DFT results

| Crystal | Case | Theory | Remark | Result |
|---|---|---|---|---|
| amorphous In-Ga-Zn-O (In:Ga:Zn = 1:3:6) | Ga atom (bonded to 4 O; 3.89 Å from the defect) at interstitial H (charge -1; as a hydroxyl; nearest metals Zn at 2.3 Å, Zn at 2.4 Å, Ga at 2.4 Å, Zn at 2.7 Å and Zn at 2.9 Å) | r²SCAN | such values missed their lab check; a learned potential made the glass; metals trap two of the electrons, and in HSE06 such forms are almost never as stable as charge +1 | gallium-71 quadrupolar coupling C_Q 23.5 MHz; electric field gradient asymmetry parameter 0.75 |
| Ga-doped rutile TiO₂ with 4 Ga replacing Ti and 2 O vacancies per 8 formula units | lowest in energy of the arrangements tried, relaxed to σ_ij = 0, P1 space group, indexed on the ideal rutile cell with a ≤ b | LDA | the same calculation in PBEsol on the r2SCAN+rVV10 structure missed its lab check; the rutile cell is probably only metastable | optical dielectric constant along the a axis 5.10; b-axis optical permittivity 5.16; optical permittivity ε_∞ along c 5.78 |
| gaseous Al(C7H13N2)(Me)2 (C7H13N2 has SMILES CN=C(C)C=C(C)[N-]C) | from the crystal with space group Pmmn, 2 formula units per primitive cell | rev-vdW-DF2 | - | net dipole moment 3.34 D; harmonic frequency of the softest vibrational mode 26 cm-1; average Al–N bond length 1.920 Å; average Al–C bond length 1.981 Å |
| cubic diamond (C) | Mg interstitial, 1e20 neutral defects per cm³ at 300 K, in the relaxation time approximation | HSE06 (partly with r2SCAN force constants) + T-matrix and Boltzmann transport | the same calculation in r2SCAN missed its lab check; from a small supercell, whose images affect the defect strongly | upper cutoff frequency for 50% of the cumulative phonon thermal conductivity 3.8 THz; phonon MFP at 50% thermal conductivity accumulation 3000 nm |
| initially bare Ni(111), after adsorbing 19.2 Cl per nm² | 0.62 nm² cell | r2SCAN+rVV10 | a lower structure may exist; a rebuilt layer, which a real surface needn't reach | Bader charge before modification (mean), lifted surface Ni bonded to 5 added Cl -0.04 e; mean q_Bader(Ni) after modification, lifted surface Ni bonded to 5 added Cl atoms 1.09 e |
| an isolated pair of neutral Al and Cd atoms | lowest electronic state found | scalar-relativistic r2SCAN | - | HOMO eigenvalue at an interatomic distance of 0.5 Å -6.22 eV; HOMO eigenvalue at an interatomic distance of 0.6 Å -6.07 eV; HOMO eigenvalue at an interatomic distance of 0.7 Å -6.46 eV; HOMO eigenvalue at an interatomic distance of 0.8 Å -5.49 eV; HOMO eigenvalue at an interatomic distance of 0.9 Å -5.68 eV; HOMO eigenvalue at an interatomic distance of 1 Å -5.65 eV |
| an intermediate of the gas-phase abstraction NiCl2 + SiH3 → NiCl + SiH3Cl | doublet, with both the old and the new bonds | PW6B95-D3(BJ)//ωB97X-D3(BJ) | not checked against measurements | enthalpy change from the free reactants at 298 K -196.3 kJ/mol |
| the reaction HN(CH3)2* → N(CH3)2* + H* on Si-terminated C49-TiSi2(021) (axes a < c < b) | - | rev-vdW-DF2 | this method missed its lab check | E_a from the adsorbed reactant 0.95 eV; E_a,app (from the gas-phase reactant) -0.18 eV |
| bare Si(100) in the p(2×2) buckled-dimer reconstruction | Cl atom (in Cl2Zr; bonded to Zr; one of 2 alike) of reacted ZrCl4 (split into Cl2Zr (on Si) and 2 × Cl (on Si)), adsorbate coverage of 0.85 per nm² | r2SCAN+rVV10 | other products may be lower | Cl-Zr bond distance 2.32 Å; height relative to the topmost heavy atom of the surface before adsorption 3.3 Å |
| gaseous Mo(O)H2 | name: dihydridooxomolybdenum | CCSD(T)//ωB97X-D3(BJ) | not checked against measurements; a ground state's spin is unsure; spin-contaminated | adiabatic electron affinity 1.37 eV; vertical electron detachment energy of the anion 1.35 eV |
| w-Ga₀.₇₅Sc₀.₂₅N:Al with Al at 8.33% of cation sites | unstressed, disorder represented by a single Ga₃₂Sc₁₂Al₄N₄₈ quasirandom cell | HSE06 on r2SCAN+rVV10 geometries | this method missed its lab check | calculated energy band gap (counting any defect levels) 3.8 eV |
| a-InGaZnO₄ | O atom (bonded to 1 In, 1 Ga and 2 Zn; 3.02 Å from the defect) at an O vacancy (charge 0; the missing O was bonded to 1 In and 3 Zn; nearest metals Zn at 1.7 Å, Zn at 1.9 Å, In at 2.0 Å, Zn at 2.5 Å and Ga at 3.5 Å) | r²SCAN | not checked against measurements; a learned potential made the glass; it may ionize in a larger cell; with the core hole its sign may differ | O 1s binding energy shift in the initial-state approximation, relative to the O mean in the pristine film -0.04 eV; initial-state O 1s core-level binding energy shift relative to the same atom in the defect-free structure 0.14 eV |